AsSSe (C2/m) by r²SCAN+rVV10 → mean Bader basin volume (As) 18.4 Å³, mean Bader basin volume (Se) 26.0 Å³, mean Bader basin volume (S) 23.6 Å³
CaMgIn (P4/nmm) by r²SCAN → mean Bader basin volume (Ca) 17.0 Å³, mean Bader basin volume (Mg) 10.1 Å³, mean Bader basin volume (In) 56.7 Å³
C3Mo2Ti2 (C2/m) by r²SCAN → mean Bader basin volume (Ti) 9.9 Å³, mean Bader basin volume (Mo) 13.7 Å³, mean Bader basin volume (C) 11.0 Å³
O3TaTl (P-31c) by r²SCAN+rVV10 → mean Bader basin volume (Tl) 29.1 Å³, mean Bader basin volume (Ta) 9.1 Å³, mean Bader basin volume (O) 14.9 Å³
AgBPd4 (Immm) by r²SCAN → mean Bader basin volume (Pd) 15.8 Å³, mean Bader basin volume (Ag) 15.9 Å³, mean Bader basin volume (B) 6.0 Å³
BaLaS2 (P63/mmc) by r²SCAN+rVV10 → mean Bader basin volume (Ba) 28.2 Å³, mean Bader basin volume (La) 22.7 Å³, mean Bader basin volume (S) 31.2 Å³
Cu2MnO4Sb (P-3m1) by r²SCAN+U → mean Bader basin volume (Cu) 17.3 Å³, mean Bader basin volume (Mn) 9.4 Å³, mean Bader basin volume (Sb) 14.9 Å³, mean Bader basin volume (O) 13.0 Å³
Hf2ZrTiN (P4/mmm) by r²SCAN → mean Bader basin volume (Hf) 19.3 Å³, mean Bader basin volume (Zr) 21.2 Å³, mean Bader basin volume (Ti) 14.3 Å³, mean Bader basin volume (N) 12.2 Å³
PSiZn (Cm) by r²SCAN+rVV10 → mean Bader basin volume (Zn) 14.1 Å³, mean Bader basin volume (Si) 17.9 Å³, mean Bader basin volume (P) 24.5 Å³
C12H14Cr2N2O7 (P21) by r²SCAN+rVV10 → mean Bader basin volume (N) 11.0 Å³, mean Bader basin volume (H) 5.3 Å³, mean Bader basin volume (Cr) 7.3 Å³, mean Bader basin volume (C) 10.2 Å³, mean Bader basin volume (O) 18.0 Å³
Ba8Bi3Br4P (R-3m) by r²SCAN+rVV10 → mean Bader basin volume (Ba) 31.3 Å³, mean Bader basin volume (Bi) 59.7 Å³, mean Bader basin volume (P) 47.5 Å³, mean Bader basin volume (Br) 45.1 Å³
CrInMgO4 (P4122) by r²SCAN+U → mean Bader basin volume (Mg) 5.5 Å³, mean Bader basin volume (In) 11.3 Å³, mean Bader basin volume (Cr) 7.7 Å³, mean Bader basin volume (O) 14.1 Å³
BBaF2InO3 (P63/m) by r²SCAN → mean Bader basin volume (Ba) 23.3 Å³, mean Bader basin volume (In) 12.0 Å³, mean Bader basin volume (B) 1.4 Å³, mean Bader basin volume (O) 13.9 Å³, mean Bader basin volume (F) 14.1 Å³
Ba3Ge2Sn2 (Immm) by r²SCAN → mean Bader basin volume (Ba) 31.6 Å³, mean Bader basin volume (Sn) 42.9 Å³, mean Bader basin volume (Ge) 30.8 Å³
AgCa2Ga3 (Cm) by r²SCAN → mean Bader basin volume (Ca) 14.4 Å³, mean Bader basin volume (Ag) 26.6 Å³, mean Bader basin volume (Ga) 24.4 Å³
AuIn3Mg12 (P4/mmm) by r²SCAN → mean Bader basin volume (Mg) 10.3 Å³, mean Bader basin volume (Au) 54.2 Å³, mean Bader basin volume (In) 54.6 Å³
BaPuCl5 (C2/c) by r²SCAN+U → mean Bader basin volume (Ba) 28.2 Å³, mean Bader basin volume (Pu) 20.7 Å³, mean Bader basin volume (Cl) 36.2 Å³
InN2Ti4Zn (P-6m2) by r²SCAN → mean Bader basin volume (Ti) 10.2 Å³, mean Bader basin volume (Zn) 20.9 Å³, mean Bader basin volume (In) 24.2 Å³, mean Bader basin volume (N) 11.6 Å³
GaSe4Ta4Te4 (F-43m) by r²SCAN+rVV10 → mean Bader basin volume (Ga) 17.3 Å³, mean Bader basin volume (Ta) 15.1 Å³, mean Bader basin volume (Te) 32.6 Å³, mean Bader basin volume (Se) 28.8 Å³
K3NpS6V2 (C2/m) by r²SCAN → mean Bader basin volume (K) 20.4 Å³, mean Bader basin volume (Np) 19.2 Å³, mean Bader basin volume (V) 10.9 Å³, mean Bader basin volume (S) 28.4 Å³
BeCaO5Os (C2/c) by r²SCAN → mean Bader basin volume (Ca) 11.8 Å³, mean Bader basin volume (Be) 1.4 Å³, mean Bader basin volume (Os) 9.8 Å³, mean Bader basin volume (O) 13.2 Å³
Bi2S4Yb (Pnma) by r²SCAN → mean Bader basin volume (Yb) 16.4 Å³, mean Bader basin volume (Bi) 22.2 Å³, mean Bader basin volume (S) 26.6 Å³
Ni2Nb9S6 (P-62m) by r²SCAN → mean Bader basin volume (Ni) 15.9 Å³, mean Bader basin volume (Nb) 14.8 Å³, mean Bader basin volume (S) 22.4 Å³
C14H20N2O4 (C2/c) by r²SCAN+rVV10 → mean Bader basin volume (C) 8.6 Å³, mean Bader basin volume (H) 5.6 Å³, mean Bader basin volume (O) 17.0 Å³, mean Bader basin volume (N) 12.2 Å³